Calculated properties

wz-Al₀.₇₅Sc₀.₂₅N with Ge and compensating vacancies on 12.5% and 4.17% of the cation lattice sites, respectively, 0 GPa, Al₂₈Sc₁₂Ge₆N₄₈ quasirandom supercell, single configuration
functional: r²SCAN
longitudinal wave velocity along the c axis at constant electric displacement: 8.70 km s⁻¹

wurtzite AlN, (0001) film at -2% biaxial strain
functional: r²SCAN
remark: not checked against measurements
longitudinal wave velocity along the c axis at constant electric displacement: 11.67 km s⁻¹

B-doped wurtzite Al₀.₆₇Sc₀.₃₃N with B on 8.33% of cation sites, 0 GPa, Al₂₈Sc₁₆B₄N₄₈ quasirandom supercell, single configuration
functional: LDA
longitudinal wave velocity along the c axis at constant electric displacement: 7.92 km s⁻¹

zinc- and titanium-codoped wurtzite AlN, with 8.33% and 8.33% of cation sites occupied, respectively, (0001) thin film under -2% biaxial strain, one quasirandom Al₄₀Zn₄Ti₄N₄₈ supercell
functional: LDA
remark: not checked against measurements
longitudinal wave velocity along the c axis at constant electric displacement: 10.30 km s⁻¹

Yb-doped wurtzite AlN with Yb on 25% of cation sites, 0 GPa, Al₃₆Yb₁₂N₄₈ quasirandom supercell, single configuration
functional: r²SCAN+rVV10
longitudinal wave velocity along the c axis at constant electric displacement: 7.41 km s⁻¹

wurtzite AlN with Mg on 16.7% of the cation sites and Si on 16.7% of the cation sites, (0001) film at -2% biaxial strain, one quasi-random Al32Mg8Si8N48 cell
functional: GGA-PBEsol
remark: not checked against measurements
longitudinal wave velocity along the c axis at constant electric displacement: 10.86 km s⁻¹

wurtzite GaN with Ca on 12.5% of the cation sites and Ti on 12.5% of the cation sites, stress-free, one quasi-random Ga36Ca6Ti6N48 cell
functional: LDA
remark: not checked against measurements
longitudinal wave velocity along the c axis at constant electric displacement: 7.26 km s⁻¹

wurtzite Al0.75Sc0.25N with In on 8.33% of the cation sites, stress-free, one quasi-random Al32Sc12In4N48 cell
functional: r²SCAN+rVV10
longitudinal wave velocity along the c axis at constant electric displacement: 8.77 km s⁻¹

wurtzite AlN with Li on 8.33% of the cation sites and P on 8.33% of the cation sites, stress-free, one quasi-random Al40Li4P4N48 cell
functional: LDA
longitudinal wave velocity along the c axis at constant electric displacement: 9.64 km s⁻¹

Y-doped wurtzite Ga₀.₇₅Sc₀.₂₅N with Y on 12.5% of cation sites, 0 GPa, Ga₃₀Sc₁₂Y₆N₄₈ quasirandom supercell, single configuration
functional: HSE
remark: not checked against measurements
longitudinal wave velocity along the c axis at constant electric displacement: 6.75 km s⁻¹

calcium- and zirconium-codoped wurtzite AlN, with 25% and 25% of cation sites occupied, respectively, 0 GPa, Al₂₄Ca₁₂Zr₁₂N₄₈ quasirandom supercell, single configuration
functional: r²SCAN+rVV10
longitudinal wave velocity along the c axis at constant electric displacement: 7.18 km s⁻¹

B-doped wurtzite Ga₀.₇₅Sc₀.₂₅N with B on 12.5% of cation sites, 0 GPa, Ga₃₀Sc₁₂B₆N₄₈ quasirandom supercell, single configuration
functional: HSE
remark: not checked against measurements
longitudinal wave velocity along the c axis at constant electric displacement: 7.50 km s⁻¹

Y-doped wurtzite Al₀.₈₃Sc₀.₁₇N with Y on 12.5% of cation sites, 0 GPa, Al₃₄Sc₈Y₆N₄₈ quasirandom supercell, single configuration
functional: r²SCAN+rVV10
longitudinal wave velocity along the c axis at constant electric displacement: 8.68 km s⁻¹

calcium- and zirconium-codoped wurtzite AlN, with 16.7% and 16.7% of cation sites occupied, respectively, (0001) thin film under 0% biaxial strain, one quasirandom Al₃₂Ca₈Zr₈N₄₈ supercell
functional: r²SCAN+rVV10
remark: not checked against measurements
longitudinal wave velocity along the c axis at constant electric displacement: 8.20 km s⁻¹

Sc-doped wurtzite GaN with Sc on 41.7% of cation sites, (0001) thin film under +3% biaxial strain, one quasirandom Ga₂₈Sc₂₀N₄₈ supercell
functional: LDA
remark: not checked against measurements
longitudinal wave velocity along the c axis at constant electric displacement: 6.54 km s⁻¹

Cd-doped wurtzite ZnO with Cd on 25% of cation sites, (0001) thin film under +3% biaxial strain, one quasirandom Zn₃₆Cd₁₂O₄₈ supercell
functional: r²SCAN+rVV10
remark: not checked against measurements
longitudinal wave velocity along the c axis at constant electric displacement: 5.29 km s⁻¹

Y-doped wurtzite Al₀.₇₅Sc₀.₂₅N with Y on 8.33% of cation sites, (0001) thin film under -3% biaxial strain, one quasirandom Al₃₂Sc₁₂Y₄N₄₈ supercell
functional: GGA-PBEsol
remark: not checked against measurements
longitudinal wave velocity along the c axis at constant electric displacement: 8.82 km s⁻¹

Y-doped wurtzite Al₀.₆₇Sc₀.₃₃N with Y on 8.33% of cation sites, (0001) thin film under -2% biaxial strain, one quasirandom Al₂₈Sc₁₆Y₄N₄₈ supercell
functional: r²SCAN+rVV10
remark: not checked against measurements
longitudinal wave velocity along the c axis at constant electric displacement: 8.64 km s⁻¹

Ga-doped wurtzite Al₀.₇₅Sc₀.₂₅N with Ga on 16.7% of cation sites, (0001) thin film under -2% biaxial strain, one quasirandom Al₂₈Sc₁₂Ga₈N₄₈ supercell
functional: GGA-PBEsol
remark: not checked against measurements
longitudinal wave velocity along the c axis at constant electric displacement: 8.93 km s⁻¹

wurtzite ZnO with Mg on 50% of the cation sites, (0001) film at -3% biaxial strain, one quasi-random Zn24Mg24O48 cell
functional: LDA
remark: not checked against measurements
longitudinal wave velocity along the c axis at constant electric displacement: 7.84 km s⁻¹

calcium- and zirconium-codoped wurtzite AlN, with 8.33% and 8.33% of cation sites occupied, respectively, (0001) thin film under 0% biaxial strain, one quasirandom Al₄₀Ca₄Zr₄N₄₈ supercell
functional: r²SCAN+rVV10
remark: not checked against measurements
longitudinal wave velocity along the c axis at constant electric displacement: 9.53 km s⁻¹

Be-doped wurtzite ZnO with Be on 8.33% of cation sites, (0001) thin film under -3% biaxial strain, one quasirandom Zn₄₄Be₄O₄₈ supercell
functional: r²SCAN+rVV10
remark: not checked against measurements
longitudinal wave velocity along the c axis at constant electric displacement: 7.25 km s⁻¹

calcium- and hafnium-codoped wurtzite Al₀.₆₇Sc₀.₃₃N, with 8.33% and 8.33% of cation sites occupied, respectively, 0 GPa, Al₂₄Sc₁₆Hf₄Ca₄N₄₈ quasirandom supercell, single configuration
functional: HSE
longitudinal wave velocity along the c axis at constant electric displacement: 7.38 km s⁻¹

La-doped wurtzite Al₀.₆₇Sc₀.₃₃N with La on 16.7% of cation sites, (0001) thin film under +3% biaxial strain, one quasirandom Al₂₄Sc₁₆La₈N₄₈ supercell
functional: r²SCAN+rVV10
remark: not checked against measurements
longitudinal wave velocity along the c axis at constant electric displacement: 7.18 km s⁻¹